Simulation summary

crystal; system; method; remark; shortest Si–O bond [Å]; maximum bond distance r_max(Si–O) [Å]; surface–adsorbate Si–N bond length [Å]
α-quartz SiO2(0001) with 9.7 geminal silanols per nm²; "surface Si atom (bonded to 3 O, and to N of the adsorbate; 1.0 Å below the adsorbate-free surface's top heavy atom) beside reacted NH (turned into H2NO (with OH from the slab, on Si)), coverage 0.70 per nm²"; r²SCAN+rVV10; other products may be lower; 1.62; 1.63; 1.70